{"compound": "CoBeO3", "space_group": "R3m", "method": "r2SCAN", "mass density [g/cm^3]": 4.38, "energy above the convex hull of competing phases [meV/atom]": 135, "E_coh [eV per atom]": 5.14, "density of states at the Fermi level [per eV per atom]": 0.34}
{"compound": "ZnFe3", "space_group": "Pm-3m", "method": "r2SCAN", "formation enthalpy [eV per atom]": 0.0}
{"compound": "Fe2Ba3O6", "space_group": "Imm2", "method": "r2SCAN", "magnetic moment [μB per atom]": 0.0}
{"compound": "CrMnSn4", "space_group": "P4/nbm", "method": "r2SCAN", "largest atomic magnetic moment [μ_B]": 3.72, "magnetisation μ0M [T]": 0.00, "absolute DOS spin polarization at EF [%]": 0.0, "ferromagnetic stabilization energy relative to the lowest competing magnetic order [meV per magnetic atom]": -40}
{"compound": "BeRbP", "space_group": "P63/mmc", "method": "r2SCAN+rVV10", "magnetic moment [μB per atom]": 0.0}
{"compound": "VFe2F6", "space_group": "P42/mnm", "method": "r2SCAN", "largest atomic magnetic moment [μ_B]": 3.40, "magnetisation μ0M [T]": 0.00, "ferromagnetic stabilization energy relative to the lowest competing magnetic order [meV per magnetic atom]": -42}
{"compound": "Sn2Pt4Sr", "space_group": "I4/mcm", "method": "PBE", "mass density [g/cm^3]": 12.55, "energy above the convex hull of competing phases [meV/atom]": 82, "E_coh [eV per atom]": 4.91, "density of states at the Fermi level [per eV per atom]": 0.34}
{"compound": "ZrPbTl2Se4", "space_group": "C2/c", "method": "r2SCAN+rVV10", "formation enthalpy [eV per atom]": -1.0}
{"compound": "MgCs3Br4Cl", "space_group": "I4/mcm", "method": "r2SCAN+rVV10", "magnetic moment [μB per atom]": 0.0}
{"compound": "Se8S2Cl4", "space_group": "P1", "method": "r2SCAN+rVV10", "magnetic moment [μB per atom]": 0.0}
{"compound": "CrO2H", "space_group": "Pnnm", "method": "r2SCAN", "magnetic moment [μB per atom]": 0.0}
{"compound": "Co2Nb2TaZr", "space_group": "Fmm2", "method": "r2SCAN", "mass density [g/cm^3]": 9.99, "energy above the convex hull of competing phases [meV/atom]": 81, "E_coh [eV per atom]": 6.09, "density of states at the Fermi level [per eV per atom]": 0.94}
{"compound": "MnRbBr3", "space_group": "P63/mmc", "method": "r2SCAN+U+rVV10", "magnetic moment [μB per atom]": 0.0}
{"compound": "SrV2O6", "space_group": "C2/m", "method": "r2SCAN+rVV10", "magnetic moment [μB per atom]": 0.0}
{"compound": "PtBa", "space_group": "P63/mmc", "method": "r2SCAN", "magnetic moment [μB per atom]": 0.0}
{"compound": "CrLaTeO6", "space_group": "P-31c", "method": "r2SCAN+U", "formation enthalpy [eV per atom]": -2.4}